Q: What does r2SCAN meta-GGA give for magnesium peroxide (Pa-3) (-3% biaxial strain in (001), no Poisson relaxation)?
A: The total energy per atom referenced to zero strain is 21.66 meV/atom and the average in-plane stress (σxx + σyy)/2 (tensile > 0) is -12.59 GPa.

Task: estimate the r2SCAN meta-GGA result for Al3PAsSb (P3m1) ((11-20) in-plane biaxial strain of +1.6%).
Answer: total energy per atom referenced to zero strain 5.788 meV/atom and average in-plane stress (σxx + σyy)/2 (tensile > 0) 2.371 GPa

Q: What does MACE-MPA-0+D3(BJ) (machine-learned potential) give for Se4O9 (R-3) (-3% biaxial strain in (0001), no Poisson relaxation)?
A: The total energy per atom referenced to zero strain is 9.715 meV/atom and the average in-plane stress (σxx + σyy)/2 (tensile > 0) is -4.319 GPa.

Q: What does DFT (PBEsol) give for Ba2LaTaO6 (C2/m) (-3% biaxial strain in (001), no Poisson relaxation)?
A: The total energy per atom referenced to zero strain is 26.63 meV/atom and the average in-plane stress (σxx + σyy)/2 (tensile > 0) is -9.544 GPa.

Q: What does r2SCAN meta-GGA give for w-boron nitride (P63mc) (uniaxially strained by -1.5% along [11-20])?
A: The total energy per atom referenced to zero strain is 4.253 meV/atom and the uniaxial normal stress (compression negative) is -14.97 GPa.

Task: estimate the r2SCAN-L result for zircon-type ZrSiO4 ((110) in-plane biaxial strain of +1%).
Answer: total energy per atom referenced to zero strain 1.995 meV/atom and average in-plane stress (σxx + σyy)/2 (tensile > 0) 3.126 GPa

Task: estimate the PET-OMAD-S+D3(BJ) (machine-learned potential) result for In5GaSe3S3 (P3m1) (+1.5% biaxial strain in the (0001) plane).
Answer: total energy per atom referenced to zero strain 3.211 meV/atom and average in-plane stress (σxx + σyy)/2 (tensile > 0) 1.326 GPa

Task: estimate the SG4 result for beta-silicon nitride (uniaxially strained by +1% along [0001]).
Answer: total energy per atom referenced to zero strain 1.526 meV/atom and uniaxial normal stress (compression negative) 4.793 GPa

Task: estimate the r2SCAN meta-GGA result for Ba2AlNbO6 (Fm-3m) (-1.2% uniaxial strain along [111]).
Answer: total energy per atom referenced to zero strain 1.892 meV/atom and uniaxial normal stress (compression negative) -4.004 GPa

Q: What does DFT (PBEsol) give for lanthanum yttrium oxide (P-3m1) (uniaxially strained by +2% along [0001])?
A: The total energy per atom referenced to zero strain is 1.807 meV/atom and the uniaxial normal stress (compression negative) is 2.181 GPa.

Task: estimate the r2SCAN meta-GGA result for Sr2TaNbO7 (Cm) (-4.5% biaxial strain in (001), no Poisson relaxation).
Answer: total energy per atom referenced to zero strain 49.77 meV/atom and average in-plane stress (σxx + σyy)/2 (tensile > 0) -11.16 GPa

Task: estimate the SCAN+rVV10 result for ordered In0.5Ga0.25Al0.25P (Pm) (uniaxially strained by -2% along [010]).
Answer: total energy per atom referenced to zero strain 3.732 meV/atom and uniaxial normal stress (compression negative) -2.605 GPa

Task: estimate the DFT (PBEsol) result for copper aluminum sulfide (P63/mmc) (uniaxially strained by +2.4% along [11-20], zero transverse strain).
Answer: total energy per atom referenced to zero strain 3.389 meV/atom and uniaxial normal stress (compression negative) 2.568 GPa

Q: What does r2SCAN meta-GGA give for Lu2O2Te (P-3m1) (-1% biaxial strain in the (10-10) plane)?
A: The total energy per atom referenced to zero strain is 2.477 meV/atom and the average in-plane stress (σxx + σyy)/2 (tensile > 0) is -2.257 GPa.

Task: estimate the DFT (PBEsol) result for FrYSe2 (R-3m) (uniaxially strained by +1.6% along [11-20]).
Answer: total energy per atom referenced to zero strain 1.310 meV/atom and uniaxial normal stress (compression negative) 0.816 GPa

Task: estimate the DFT (PBEsol) result for Ba2LuPO6 (Fm-3m) ((001) in-plane biaxial strain of +1.6%).
Answer: total energy per atom referenced to zero strain 6.102 meV/atom and average in-plane stress (σxx + σyy)/2 (tensile > 0) 4.777 GPa

Task: estimate the DFT (PBEsol) result for strontium metasilicate (Pm-3m) (uniaxially strained by +1.5% along [110]).
Answer: total energy per atom referenced to zero strain 2.583 meV/atom and uniaxial normal stress (compression negative) 5.695 GPa

Task: estimate the r2SCAN meta-GGA result for CuSn4 (Ccce) (+2% uniaxial strain along [010], other dimensions held) (remark: doubtful).
Answer: total energy per atom referenced to zero strain 3.136 meV/atom

Task: estimate the GFN1-xTB (tight binding) result for zirconium trisulfide (P21/m) (uniaxially strained by +1.5% along [100]) (remark: doubtful: it relaxed to a cell whose proportions differ from the given one's by over 8%).
Answer: total energy per atom referenced to zero strain 1.203 meV/atom and uniaxial normal stress (compression negative) 1.306 GPa

Task: estimate the PET-OMAD-S+D3(BJ) (machine-learned potential) result for Bi2OS2 (Ibam) (sheared by +4.5% between the [100] and [001] axes).
Answer: total energy per atom referenced to zero strain 3.468 meV/atom and tangential stress 1.225 GPa

Task: estimate the PET-OMat-S (machine-learned potential) result for Nb2IrPt5 (I4/mmm) (uniaxially strained by -1% along [100]).
Answer: total energy per atom referenced to zero strain 1.328 meV/atom and uniaxial normal stress (compression negative) -2.769 GPa

Task: estimate the PET-MAD-S 1.6 (machine-learned potential) result for YScV2O8 (I-4) ((001) in-plane biaxial strain of +1.5%).
Answer: total energy per atom referenced to zero strain 4.400 meV/atom and average in-plane stress (σxx + σyy)/2 (tensile > 0) 4.125 GPa

Q: What does SevenNet-l3i5 (machine-learned potential) give for copper selenophosphate (P-43m) ((001) in-plane biaxial strain of -1%)?
A: The total energy per atom referenced to zero strain is 0.690 meV/atom and the average in-plane stress (σxx + σyy)/2 (tensile > 0) is -0.530 GPa.

Q: What does mBEEF give for rocksalt strontium selenide ((001) in-plane biaxial strain of -3.6%)?
A: The total energy per atom referenced to zero strain is 32.76 meV/atom and the average in-plane stress (σxx + σyy)/2 (tensile > 0) is -4.895 GPa.